r2SCAN predicts that langasite-type La3Ga5ZrO14 has a compression modulus of 134 GPa.

r2SCAN+rVV10 gives orthorhombic La3Ni4As4 in Immm, no. 71 a compression modulus of 110 GPa.